Calculated properties

When Ba3Be3As2PH3 (R3, No. 146) is calculated with DFT (r2SCAN), the electron effective mass m* is 0.81 m_e.
When Al(In) (11-fold site) in intermetallic ScAuIn5 (P4/mmm, No. 123) (1-in-20 replacement) is calculated with DFT (r2SCAN), the N(E) within ~0.4 eV of EF is 0.414 states/eV per atom.
We ran DFT (r2SCAN) on the (110) surface of Fe2CoPtB2 (Fmm2) (3.7 Å film) and found that its magnetic moment is 1.23 μB per atom.
We ran PET-MAD-S 1.6 (machine-learned potential) on Sr6N2BiSb (Fm-3m, No. 225) and found that its formation enthalpy is -1.13 eV/atom.
We ran hybrid DFT (HSE06) on Si(Ga) (site 2 of 3) in In3Ga3As2Sb4 (Cm, No. 8) (11.1% Si-doped) and found that its theoretical electronic gap between occupied and empty levels is 0.000 eV.
When V(Ni)^× (site 2 of 3) in iridium palladium nickel silicide IrPd3Ni4Si8 (Cm, No. 8) (32-atom supercell) is calculated with DFT (PBEsol), the N(E) within ~0.4 eV of EF is 0.308 states/eV per atom.
We ran HISS on CaAg2Al2 (P4/nmm) and found that its volume is 21.0 A^3/atom.
When Au(Ag) in strontium silver silicide SrAgSi (I-4m2, No. 119) (1-in-10 replacement) is calculated with DFT (PBEsol), the substitutional energy is -0.85 eV.
When Mg(Al) in C54 RuAl2 (1-in-16 replacement) is calculated with DFT (PBEsol), the substitutional energy is 1.53 eV.
When an intermetallic Ag2CuAl2(010) slab (Imm2, No. 44) (thickness t = 7.5 Å) is calculated with DFT-LDA, the N(E) within ~0.2 eV of EF is 0.438 states/eV per atom.
When Ca(Ti) in C15 TiCr2 (1-in-8 replacement) is calculated with mBEEF, the N(E) within ~0.4 eV of EF is 0.859 states/eV per atom.
When a (10-10) film of FePt2 (about 15 Å thick) is calculated with DFT (PBEsol), the work function φ is 4.68 eV.
When V(O)^× (site 2 of 4) in TiSi3O8 (Pmmm, No. 47) (36-site supercell, all Δμ = 0 relative to the elemental phases) is calculated with DFT (PBEsol), the defect formation enthalpy ΔHf is 6.05 eV.
We ran hybrid DFT (HSE06) on a thin (110)-oriented layer of intermetallic CoPt2Cu (t ≈ 8 Å, outermost Co atoms replaced with Al) and found that its theoretical band gap Eg is 0.00 eV.
When intermetallic TaW5 (C2/m, No. 12) is calculated with BEEF-vdW, the N(E) within ~0.2 eV of EF is 0.375 states/eV per atom.
We ran BLYP on a WSi2C3(010) slab (Imm2, No. 44) (thickness t = 14.3 Å) and found that its work function φ is 4.95 eV.
We ran DFT (r2SCAN) on the (100) surface of Y4ZnGa3 (Imm2) (6.0 Å film) and found that its N(E) within ~0.2 eV of EF is 0.992 states/eV per atom.
When a sheet of HfZr3Se8 (R-3m) (2 layers) is calculated with HISS+SOC, the theoretical direct band gap is 1.165 eV and the directionally averaged hole effective mass (harmonic mean) is 0.187 m_e.
When Cs2Rb4Au6Sb3As (Pm) is calculated with PET-MAD-S 1.6 (machine-learned potential), the formation enthalpy is -0.57 eV/atom.
When Sc substituting for Mg in MgMo3S4 (P-1) (1 in 4) is calculated with DD-RSH-CAM, the theoretical widest band gap in the vicinity of the Fermi level is 1.074 eV, the theoretical electronic gap between occupied and empty levels is 0.440 eV, the M_tot per cell is 1 μB and the maximum atom-resolved spin moment is 0.326 μB.
We ran DFT (r2SCAN) on In(Al) in intermetallic ReAl12 (Im-3, No. 204) (8.33% In-doped) and found that its N(E) within ~0.4 eV of EF is 0.237 states/eV per atom.
When Li(Zn) (site 1 of 4) in intermetallic IrCuZn6 (Pmm2, No. 25) (1-in-24 replacement) is calculated with DFT (PBEsol), the N(E) within ~0.4 eV of EF is 0.302 states/eV per atom.
We ran SevenNet-l3i5 (machine-learned potential) on Mg4La2PdPt (Amm2) and found that its formation enthalpy is -0.63 eV/atom.
We ran MS2 on intermetallic Pd6AgAl2 (Fmmm, No. 69) and found that its N(E) within ~0.4 eV of EF is 0.372 states/eV per atom.
When the indium hafnium titanium selenide In4HfTiSe6 (Pm, No. 6) is calculated with rev-vdW-DF2, the average bond length from Ti to its 6 closest atoms is 2.616 Å and the average bond length from Hf to its 6 closest atoms is 2.689 Å.
When an intermetallic RhPtPd4(001) slab (C2/m, No. 12) (thickness t = 12.6 Å) is calculated with DFT (r2SCAN), the N(E) within ~0.2 eV of EF is 2.082 states/eV per atom.
We ran OFR2 on V(Ga)^× (next to 2 N) in Ga5NAs4 (Imm2, No. 44) (30-site supercell, all Δμ = 0 relative to the elemental phases) (remark: doubtful: it includes the strain energy of another functional's geometry) and found that its defect formation enthalpy ΔHf is 2.50 eV.
When intermetallic ScIrGa2 (P2_1/m, No. 11) is calculated with DFT (r2SCAN), the lattice parameter along the a axis is 4.193 Å, the cell parameter along the b axis is 6.611 Å, the lattice parameter c is 5.244 Å, the D_calc is 9.357 g/cm3, the mean nearest-neighbour distance is 2.592 Å and the cell angle beta (conventional cell) is 113.2 degrees.
We ran DFT (PBEsol) on an intermetallic SrAuBi(110) slab (F-43m, No. 216) (thickness t = 10.0 Å) and found that its work function φ is 3.04 eV.
When Cd(Ag) (next to 8 Ag, 2 Al and 2 In) in intermetallic Ag6InAl (P4/mmm, No. 123) (1-in-24 replacement) is calculated with DFT (r2SCAN), the lattice parameter c is 8.360 Å, the ⟨d⟩ from the doped site to its 12 NNs is 2.945 Å and the relative variation of the volume per atom is 0.622 %.
We ran HSE12 on P substituting for N (site 2 of 2) in Nb8CN3 (P-3m1) (1 in 12) and found that its N(E) within ~0.4 eV of EF is 0.323 states/eV per atom.
We ran MACE-MPA-0 (machine-learned potential) on intermetallic Li7Mg5Ni4Ag2 (Cm, No. 8) and found that its highest phonon frequency at q = 0 for the cell used in the calculation is 396.4 cm^-1 and its alloy formation enthalpy from the P-3m1 parent compounds Mg6Ni2Ag and Li6Ni2Ag is -17.86 meV per atom.